{"formula": "rhombohedral Lu₄O₁₄PbSn₃", "sg": "R3̄m, rhombohedral", "xc": "MACE-MPA-0 (machine-learned potential)", "elastic constant C44 [GPa]": 105.5, "Poisson's ratio (Hill average)": 0.279, "longitudinal speed of sound in a polycrystal [km/s]": 6.004, "transverse speed of sound in a polycrystal [km/s]": 3.325, "elastic Debye temperature [K]": 471.9}
{"formula": "Hg3ZnSe4", "sg": "Amm2", "case": "+0.5% biaxial strain in the (100) plane", "xc": "Stillinger-Weber (force field)", "volume [Å³ per atom]": 27}
{"formula": "rhombohedral Cr₂GaO₆V", "sg": "R3, rhombohedral", "xc": "PBEsol", "remark": "not the ground state", "energy of formation [eV per atom]": -2.0}
{"formula": "monoclinic B₂Ba₂MnO₆", "sg": "C2/m, monoclinic", "case": "spins alternating (010) planes", "xc": "DD-RSH-CAM", "computed band gap [eV]": 7.0}
{"formula": "PtTa2S4Se2", "sg": "C2/m", "xc": "rev-vdW-DF2", "energy of formation [eV per atom]": -0.9}
{"formula": "SrCaPd2O6", "sg": "Amm2", "case": "-1.6% uniaxial strain along [010]", "xc": "HSE06", "computed band gap [eV]": 2.2}
{"formula": "rhombohedral Bi₂Cu₃K₂Rb", "sg": "R3̄m, rhombohedral", "xc": "r2SCAN", "elastic Debye temperature [K]": 151.8}
{"formula": "orthorhombic Ge₃SeTe₂", "sg": "Pmmn, orthorhombic", "xc": "PBEsol", "volume [Å³ per atom]": 24}
{"formula": "orthorhombic CrCuO₃SSr₂", "sg": "Pmmn, orthorhombic", "case": "spins parallel", "xc": "HSE06", "net moment [μB per atom]": 0.4}
{"formula": "rhombohedral As₄Ga₇Sb₃", "sg": "R3, rhombohedral", "xc": "HSE06", "mean electron mass [electron masses]": 0.05}
{"formula": "tetragonal B₂CoFe₂", "sg": "P4/mbm, tetragonal", "xc": "LDA", "remark": "doubtful: it relaxed to a cell whose proportions differ from the given one's by over 8%", "density of states within about 0.2 eV of the Fermi level [states/eV per atom]": 0.996, "spin polarisation near the Fermi level [%]": 1.82, "shear modulus (Hill average) [GPa]": 154.4, "Young's modulus (Hill average) [GPa]": 402.3, "elastic constant C11 [GPa]": 474.3, "elastic constant C12 [GPa]": 235.1}
{"formula": "Cu4CdSnS6", "sg": "P2/m", "xc": "MS-PBEl", "remark": "doubtful: it includes the strain energy of another functional's geometry", "energy of formation [eV per atom]": -0.1}
{"formula": "rhombohedral Bi₂GeTe₄", "sg": "R3̄m, rhombohedral", "case": "+1% biaxial strain in the (10-10) plane", "xc": "vdW-DF-C09", "hole mass (harmonic mean over directions) [m_e]": 0.069, "energy relative to the unstrained cell [meV/atom]": 1.407, "mean in-plane stress, positive in tension [GPa]": 0.684}
{"formula": "Bi2Si2O7", "sg": "C2/m", "case": "+1% biaxial strain in the (001) plane", "xc": "PBEsol", "volume [Å³ per atom]": 14}
{"formula": "Ru3Ag2NiAl2", "sg": "P4/mmm", "case": "on the lattice of Ru3Ir2NiAl2", "xc": "PBEsol+DMFT", "largest lasting moment of a d shell in the paramagnet [μB]": 0.573, "largest instantaneous moment of a d shell [μB]": 1.655, "mass enhancement of the quasiparticles": 1.374}
{"formula": "trigonal Hf₄Se₈Te₂W", "sg": "P3m1, trigonal", "xc": "TM", "computed band gap [eV]": 0.0}
{"formula": "tetragonal AlFe₃", "sg": "I4/mmm, tetragonal", "case": "-3% biaxial strain in the (001) plane", "measured": "unstrained AlFe3 (bcc, CsCl superlattice): ordered moment 2.14 μB (for Fe, Fe II site)", "xc": "PBEsol", "density of states within about 0.2 eV of the Fermi level [states/eV per atom]": 0.970, "spin polarisation near the Fermi level [%]": -44.06, "largest spin moment on one atom [μB]": 2.276, "energy relative to the unstrained cell [meV/atom]": 5.222, "mean in-plane stress, positive in tension [GPa]": -1.672}
{"formula": "orthorhombic Ce₂CuMnSi₄", "sg": "Amm2, orthorhombic", "xc": "r2SCAN", "remark": "doubtful: it includes the strain energy of another functional's geometry", "energy of formation [eV per atom]": -0.5}
{"formula": "cubic IrMn₇", "sg": "Fm3̄m, cubic", "case": "-0.5% uniaxial strain along [001]", "xc": "MACE-MPA-0 (machine-learned potential)", "energy relative to the unstrained cell [meV/atom]": 0.111, "uniaxial stress, positive in tension [GPa]": -0.593}
{"formula": "monoclinic Br₆Cs₂Nb", "sg": "C2/m, monoclinic", "case": "on the lattice of Tl2NbBr6", "xc": "MS-B86bl", "density of states within about 0.2 eV of the Fermi level [states/eV per atom]": 1.084}
{"formula": "La2AgAuO4", "sg": "P-1", "case": "+2% uniaxial strain along [010], other dimensions held", "xc": "HSE06", "mean distance to the nearest neighbour [Å]": 2.244, "shortest distance from O to its first shell of neighbours [Å]": 2.025, "longest distance from O to its first shell of neighbours [Å]": 2.437}
{"formula": "monoclinic Cu₃SbTe₄", "sg": "C2/m, monoclinic", "xc": "PET-MAD-S 1.6 (machine-learned potential)", "volume [Å³ per atom]": 24}
{"formula": "MnSn2", "sg": "I4/mcm", "measured": "a = 6.659, c = 5.447 Å (C16)", "xc": "PBEsol", "lattice constant a [Å]": 6.496, "lattice constant c [Å]": 5.320, "density [g/cm³]": 8.650, "mean distance to the nearest neighbour [Å]": 2.732}
{"formula": "rhombohedral Al₂AsP", "sg": "R3m, rhombohedral", "xc": "PET-OMAD-S (machine-learned potential)", "energy of formation [eV per atom]": -0.5}